| compound | space group | method | result |
|---|---|---|---|
| OsBr4 | #61 | r2SCAN+rVV10 | V_zz at the Os nucleus 26.1 ×10²¹ V/m²; η_Q(Os) 0.44; absolute value of eQV_zz/h at the osmium nucleus 543 MHz; highest ν_NQR(Os) 280 MHz |
| Ga3Au2IrZrHf2 | #38 | r²SCAN | V_zz at the Ir nucleus -6.60 ×10²¹ V/m²; η_Q(Ir) 0.20; absolute value of eQV_zz/h at the iridium nucleus 130 MHz; highest ν_NQR(Ir) 65.5 MHz |
| Hg2GeSiP4 | I-4 | r²SCAN | V_zz at the Si nucleus -0.039 ×10²¹ V/m² |
| In2HgTe3Se | #1 | r2SCAN+rVV10 | V_zz at the Hg nucleus 3.89 ×10²¹ V/m²; η_Q(Hg) 0.25; absolute value of eQV_zz/h at the mercury nucleus 36.4 MHz; highest ν_NQR(Hg) 18.4 MHz |
| Fr2HgF4 | I4/mmm | r²SCAN | V_zz at the Hg nucleus -13.5 ×10²¹ V/m²; η_Q(Hg) 0.00; absolute value of eQV_zz/h at the mercury nucleus 126 MHz; highest ν_NQR(Hg) 63.1 MHz |
| PtCo4 | #74 | r²SCAN | V_zz at the Pt nucleus 4.65 ×10²¹ V/m²; η_Q(Pt) 0.50 |
| AlPtPdLa | #160 | r²SCAN | V_zz at the Pt nucleus 20.9 ×10²¹ V/m²; η_Q(Pt) 0.00 |
| GaZn2Ir2 | #127 | r²SCAN | V_zz at the Ir nucleus -0.67 ×10²¹ V/m²; η_Q(Ir) 0.73; absolute value of eQV_zz/h at the iridium nucleus 13.2 MHz; highest ν_NQR(Ir) 7.14 MHz |
| Au2CaF12 | #115 | r2SCAN+rVV10 | V_zz at the Au nucleus -13.1 ×10²¹ V/m²; η_Q(Au) 0.06 |
| GaHg2AgTe4 | #121 | r2SCAN+rVV10 | V_zz at the Hg nucleus -1.97 ×10²¹ V/m²; η_Q(Hg) 0.00; absolute value of eQV_zz/h at the mercury nucleus 18.4 MHz; highest ν_NQR(Hg) 9.21 MHz |
| Sc3Au2Sn | Cmmm | r²SCAN | V_zz at the Au nucleus -4.05 ×10²¹ V/m²; η_Q(Au) 0.63; absolute value of eQV_zz/h at the gold nucleus 53.5 MHz; highest ν_NQR(Au) 28.5 MHz |
| LiAc2IrO6 | P21/c | r²SCAN | V_zz at the Ir nucleus 21.8 ×10²¹ V/m²; η_Q(Ir) 0.92; absolute value of eQV_zz/h at the iridium nucleus 430 MHz |